Simulation summary

When Cl6NiRbW (Pmc21) is calculated with r2SCAN+U+rVV10, the maximum local magnetic moment is 1.81 Bohr magnetons, the Js is 0.00 T and the magnetic energy difference ΔE = E_other − EFM (lowest-energy other order) is -179.6 meV per magnetic atom.
When BeCr2O7 (P42/m) (spin-restricted) is calculated with r2SCAN+U, the calculated minimum direct band gap is 2.51 eV.
When Ag5CsTe3 (P42/mnm) is calculated with r2SCAN+rVV10, the crystal density is 7.21 g/cm³, the energy relative to competing phases is -4 meV per atom and the E_coh is 3.03 eV per atom.
We ran r2SCAN+U on Fe4KO8Ru (P-31m) and found that its crystal density is 4.73 g/cm³.